DFT results

DFT-HSE06 predicts that NaInO2 (space group R-3m) has a magnetic moment per atom of 0.0 μB per atom.

DFT-r2SCAN gives MgZnO<sub>2</sub> (space group Pnma) a magnetic moment per atom of 0.0 μB per atom.